| Formula | Symmetry | Case | Functional | Remark | Result |
|---|---|---|---|---|---|
| clean Mo(110) | - | reaction [C4H9O3P]H* + MoCl5 → [C4H9O3P]MoCl4* + HCl at a full inhibitor layer of butylphosphonic acid (bound by BuPO3H2 → PC4H10O3* + ½ H2; 5.9 per nm²), 1.54 nm² cell, gas at 10 Pa | transition-state theory on optB88-vdW//r2SCAN+rVV10 | not checked against measurements; each molecule is taken to wait as the bound ion; from a constrained structure, not a true saddle; the adsorbed precursor is ionized, so this holds only at about one per cell; with estimated vibrations | Arrhenius activation energy of the reaction from the adsorbed state at 400 °C 4.92 eV; log10 k_fwd (k_fwd in s⁻¹, adsorbed reactant) at 400 °C -24.8 |
| InGaZnO4 (amorphous) | - | O atom (neighbours Ga at 1.90 Å (which has 4 O), Zn at 2.14 Å (4 O), In at 2.18 Å (4 O), Zn at 2.22 Å (4 O); 2.51 Å from the defect) at an O vacancy (charge +2; the missing O was bonded to 1 Ga and 3 Zn; nearest metals Zn at 2.1 Å, Zn at 2.1 Å, Ga at 2.1 Å, Zn at 2.3 Å and Ga at 3.1 Å), 1 eV broadening, energy scale calibrated to ZnO's measured peak | r2SCAN with half a core hole | such values missed their lab check; a learned potential made the glass | O K-edge onset energy (σ = 0.25 Mb) 531.71 eV; intensity-weighted mean energy of the O K-edge absorption (528–548 eV) 538.24 eV; energy of the 1st of 3 peaks in the oxygen K-edge X-ray absorption spectrum 534.4 eV; absorption peak position E_peak at the O K edge (peak 2 of 3) 536.4 eV; oxygen K-edge NEXAFS peak position (3rd peak out of 3) 542.9 eV |
| clean W(110) | - | Cl atom (bonded to 3 W of the surface; one of 3 alike) of reacted SiCl4 (split into ClSi (on W) and 3 × Cl (on W)), coverage 0.88 per nm² | PBEsol ΔSCF on r2SCAN+rVV10 geometries | its lab check passed, but had no case like this; other products may be lower | binding energy of the Cl 2p3/2 photoemission line (zero at the Fermi level, calibrated using one measured line) 199.62 eV |
| Si(001)-(2×1):H with one C atom immediately below the reaction site, which is itself not part of the H coverage | - | reaction Si2H6(g) → SiH3* + SiH3* (dissociative adsorption) at the two atoms of one dimer (bare Si and bare Si), 2.36 nm² cell | transition-state theory on HSE06-D3(BJ)//r2SCAN+rVV10 with a CCSD(T) cluster correction | r2SCAN+rVV10 missed its lab check on barriers; a lower path may exist | log10 of the reaction rate per free site in s⁻¹ from the gas at 1 Torr and 400 °C 0.3; log10 of the reaction rate per free site in s⁻¹ from the gas at 1 Torr and 600 °C 0.7; log10 of the reaction rate per free site in s⁻¹ from the gas at 1 Torr and 800 °C 1.1; log10 of the reaction rate per free site in s⁻¹ from the gas at 1 Torr and 1000 °C 1.3; log10 of the rate constant in s⁻¹ from the adsorbed state at 400 °C 7.5; log10 of the rate constant in s⁻¹ from the adsorbed state at 600 °C 8.6 |
| amorphous SiO2 surface with an OH density of 4.1 nm⁻² | - | tetrakis(dimethylamido)molybdenum adsorbed on a full inhibitor layer of acetic acid (bound by AcOH + OH* → C2H3O2* + H2O; 3.4 per nm²), less one molecule per cell,, 1.45 nm² cell | r2SCAN+rVV10 | not checked against measurements; one patch of a glass that a learned potential made; the slab has a lower form | ΔE_ads for the molecularly adsorbed state (negative = stable) -0.74 eV |
| clean Ru(0001) | - | HfCl4 adsorbed on a full inhibitor layer of butylamine (bound by BuNH2 → C4H10N* + ½ H2; 2.5 per nm²), 1.57 nm² cell | rev-vdW-DF2//r2SCAN+rVV10 | not checked against measurements | ΔE_ads for the molecularly adsorbed state (negative = stable) -0.81 eV |
| hydrolysis of the Ge–Si bond in the SiGe cluster model Ge(SiH3)3-SiH3 by H2O in aqueous solution | - | 3 further explicit waters, in pure water, direct path with no adduct | ωB97M-V/C-PCM//B3LYP-D4 | this method missed its lab check; the change with temperature is unreliable; ωB97M-V's barriers for Ge and SiGe are far above those from measured etch rates | lg(k/s⁻¹) per bond from Eyring theory in pure H2O at 80 °C -21.4; lg(k/s⁻¹) per bond from Eyring theory in pure H2O at 160 °C -16.3 |
| amorphous In-Ga-Zn oxide (In:Ga:Zn = 1:3:6) | - | O atom (neighbours Ga at 1.87 Å (which has 4 O), Zn at 1.96 Å (4 O), In at 2.17 Å (6 O), Zn at 2.24 Å (5 O)), defect-free, quenched sample 3, 1 eV broadening, energy scale calibrated to ZnO's measured peak | r2SCAN with half a core hole | not checked against measurements; a learned potential made the glass | oxygen K-edge photoabsorption cross section at peak 1 of 2 1.27 Mb; O K-edge absorption cross section at the 2nd of 2 peaks 1.02 Mb |
| isolated Br⁰–Br⁰ atom pair | - | lowest electronic state found, head-on collision, by centre-of-mass energy | scalar-relativistic LDA | not checked against measurements | distance of closest approach at 1 eV 1.787 Å; distance of closest approach at 3 eV 1.716 Å; distance of closest approach at 10 eV 1.570 Å; distance of closest approach at 30 eV 1.368 Å; distance of closest approach at 100 eV 1.098 Å; distance of closest approach at 300 eV 0.842 Å |
| sapphire (Al2O3) | - | interstitial oxygen (O_i), charge +2, spin 1, about C1 symmetry, nucleus: Al with 6 O at 1.77 to 1.94 Å, 1.87 Å from the atom with the most spin | HSE | a lower, rearranged state exists; the ground state is unsure; the sign means little, as η is near 1 | ²⁷Al nuclear quadrupole coupling constant (NQCC) 4.96 MHz; asymmetry of the EFG tensor 0.95 |
| adsorbate-free CoSi2(111) cut to expose an intact Si-Co-Si sandwich layer | - | C atom (bonded to 3 H and Si; one of 3 alike) of intact adsorbed SiMe3(OH), coverage 0.91 per nm² | r2SCAN ΔSCF on r2SCAN+rVV10 geometries | not checked against measurements; the hole is probably overscreened in this small cell | core-level C 1s binding-energy shift (relative to C bonded to 3 H and Si in gaseous SiMe3(OH), after adding the adsorbate-free surface's work function) -0.03 eV; final-state (screening) part of the C 1s shift (relative to C bonded to 3 H and Si in gaseous SiMe3(OH), after adding the adsorbate-free surface's work function) -1.57 eV |
| splitting of chemisorbed CH3CHCH2 into adsorbed CH3CHCH and a hydrogen adatom on Si-terminated TaSi2(10-12) | - | - | RPBE//rev-vdW-DF2 | - | activation energy from the adsorbed reactant 0.75 eV; ETS relative to the gas-phase reactant 0.60 eV |
| protonolysis reaction MoO2Br2(g) + HCl(g) → MoO2BrCl(g) + HBr(g) | - | - | ωB97M-V//ωB97X-D3(BJ) | this method missed its lab check on transition metals' reaction enthalpies | ΔH_rxn at 298 K 3.7 kJ/mol; ΔG of reaction at 100 °C and 1 bar 0.9 kJ/mol; ΔG of reaction at 200 °C and 1 bar 0.0 kJ/mol; ΔG of reaction at 300 °C and 1 bar -0.9 kJ/mol; ΔG of reaction at 400 °C and 1 bar -1.8 kJ/mol |
| calcium–zinc neutral-atom pair in isolation | - | lowest electronic state found, relative to the separate atoms | scalar-relativistic CCSD(T) | not checked against measurements | potential energy of interaction with the atoms 1.2 Å apart 40.33 eV; potential energy of interaction with the atoms 1.8 Å apart 6.711 eV; potential energy of interaction with the atoms 2 Å apart 4.163 eV; potential energy of interaction with the atoms 2.2 Å apart 2.608 eV; potential energy of interaction with the atoms 2.4 Å apart 1.500 eV; potential energy of interaction with the atoms 2.6 Å apart 0.830 eV |
| GaN | - | boron-hydrogen pair (B_Ga–H_i), charge +1, Cs symmetry, local vibrational mode: the 11th highest of 13, in a phonon gap | r²SCAN | its lab check passed, but had no case like this | harmonic vibrational frequency shift on substituting ¹⁰B for the defect's ¹¹B 3.6 cm^-1 |
| Ti2PbC | P63/mmc | - | GGA-PBEsol | not checked against measurements | total Fermi surface area, summed over both spins 24.0 Å⁻²; average Fermi velocity 4.98 ×10⁵ m/s; density of states at the Fermi level 0.532 states/(eV atom) |
| Al/Rh-terminated RhAl(110) with one Al atom 4.3 Å below the surface replaced by Ta | - | - | RPBE on rescaled rev-vdW-DF2 geometries | the same calculation in rev-vdW-DF2 missed its lab check on pure metals | Ta_Al defect formation energy with chemical potentials from solid Ta and solid Al 1.46 eV |
| gaseous PbMe | - | name: methyllead | ωB97M-V//ωB97X-D3(BJ) | not checked against measurements | ionization energy without geometry relaxation 6.75 eV; adiabatic ionisation potential (AIP) 6.73 eV; vertical electron affinity 0.54 eV; adiabatic electron affinity (EA_a) 0.57 eV; vertical detachment energy (VDE) of the anion 0.60 eV |
| bare Cu(111) | - | reaction AlMe3 → AlMe2* + Me* (AlMe3 = trimethylaluminium) at a full inhibitor layer of acetic acid (bound by AcOH → C2H3O2* + ½ H2; 6.7 per nm²), less one molecule per cell,, 1.48 nm² cell | r2SCAN+rVV10 | not checked against measurements; from a constrained structure, not a true saddle; the inhibitors move aside, over an unknown barrier; the true top may be higher | ΔETS (vs. separated reactants) -0.45 eV; activation barrier relative to the adsorbed state 0.79 eV; change in transition-state energy on inhibition, inhibited minus uninhibited, most favourable site on each surface 0.46 eV |
| formation of Ge(OH)2(GeH3)(SiH3) and SiH4 from H2O and Ge(OH)(GeH3)(SiH3)2 in aqueous solution | - | undissociated molecules at 1 mol/L in pure water, no explicit solvent | r2SCAN-D4/SMD//B3LYP-D4 | checked against only a few measurements | ΔrG(25 °C) -24.0 kJ/mol |
| gaseous TaF5(NMe3) | - | name: pentafluoro(trimethylamine)tantalum | binary-encounter-Bethe (BEB) theory on Hartree-Fock orbitals with an ωB97M-V threshold | not checked against measurements; Hartree-Fock's electronic state may differ from DFT's | electron-impact total ionization cross section (TICS) at 100 eV 16.8 Å²; electron-impact total ionization cross section (TICS) at 200 eV 14.9 Å²; electron-impact total ionization cross section (TICS) at 500 eV 9.54 Å²; electron-impact total ionization cross section (TICS) at 1000 eV 6.00 Å² |
| Cl-substituted SnO2 (P42/mnm, 1.04% of the O sublattice, dopant concentration 5.7×10²⁰ cm⁻³) | - | periodic array of neutral dopants, at the undoped r2SCAN lattice, site symmetry mm2, no spin-orbit coupling | r²SCAN | not checked against measurements; another form is close in energy, and other methods may prefer it | v_doped/v_undoped (band velocity at the Fermi surface, supercell folding corrected) 0.99; spectral weight of the unfolded band at the Fermi surface 98 %; site-projected band weight on Cl (Fermi surface) 0.7 %; projection of the pristine host band onto the atom the dopant replaces, at the Fermi surface 0.5 % |
| aqueous cleavage of the B-O bond of [B(OH)2F-OSiH3]⁻ (a cluster model of borosilicate glass) by acid hydrolysis with H3O⁺ | - | 3 further explicit waters, etchant at 1 mol/L, dissociative path | LC-ωPBE-D3(BJ)/SMD//B3LYP-D4 | this method missed its lab check | Gibbs free energy barrier at 25 °C (largest rise from the reactants or any preceding minimum) 38.2 kJ/mol; log₁₀(k_TST/s⁻¹) per bond (25 °C, [etchant] = 1 M) 6.1 |
| monoclinic ScAl7N8 | Cm | beryllium-on-aluminum substitution (BeAl), an ordered alloy, on the 2a site with 4 N neighbours at a mean 1.91 Å | DD-RSH-CAM | the carriers may be the host's own; a charge may not be stable; this method missed its lab check | (+1/0) defect level above the top of the valence band 0.73 eV; (+1/0) defect level below the bottom of the conduction band 5.28 eV |